Simulation summary

crystal, case, theory, remark, energy of the crystal that it was cut from relative to the bulk monoclinic (P21/c) phase [meV per cation]
"substrate-free ultrathin HfO2 film (polar orthorhombic Pmn21 parent phase, (011) orientation, 5 cation layers)", "indices based on a 3.4 × 5.1 × 3.8 Å cell, 1 HF uptake on each face per 43 Å² cell, faces named relative to the as-cut polar direction", LDA on r²SCAN+rVV10 geometries, not checked against measurements, 101.0
Pca2_1 ZrO2 (001) slab in vacuum (3 cation layers), "polar c axis, bare surfaces", PBEsol on r²SCAN+rVV10 geometries, not checked against measurements, 52.3